Computed values

The 18 non-hydroxyl O atoms (those within 4 Å of the defect) at an O vacancy holding two H (charge +2; as one H on metal and a hydroxyl; the missing O was bonded to 2 Ga and 1 Zn; nearest metals Ga at 2.0 Å, Zn at 2.1 Å, Ga at 2.5 Å, Ga at 3.1 Å and In at 3.4 Å) in amorphous InGaZnO4 was studied in r²SCAN (remark: not checked against measurements; a learned potential made the glass; without the cell's charged background, about 0.2 eV higher per unit of positive charge), where its mean initial-state O 1s binding-energy shift (relative to the same atoms without the defect) equals 0.28 eV.